Computed values

InAlGa4As6 (P3m1) was studied in PET-MAD-S 1.6+D3(BJ) (machine-learned potential), where its elastic constant C44 equals 30.11 GPa, its highest zone-centre vibration of the computed cell equals 378.9 cm⁻¹ and its energy of mixing from InGa5As6 and InAl5As6 in the P3m1 structure equals 0.954 meV/atom. Within MACE-MPA-0 (machine-learned potential), MnFeB2 (100) (Pmn21) (5.9 Å thin film) is found to have a surface energy of 2.79 J/m2.